Sc6Se5Zn (C2/m, no. 12), V(Se)^0 (site 1 of 3), vs. pure elements, 36 atoms/cell | PBEsol | defect formation energy 4.04 eV